According to GGA-PBEsol, a (100)-cut slab of CuAgCaSi$_{2}$ (thickness ~8 Å, Pd replacing the outermost Ag atoms) has a density of states within about 0.2 eV of the Fermi level of 0.511 states/eV per atom.
According to optB88-vdW, the (010) surface of Y2IrSi [Amm2] (8.3 Å film) (remark: doubtful: it includes the strain energy of another functional's geometry) has a surface energy of 1.59 J/m2.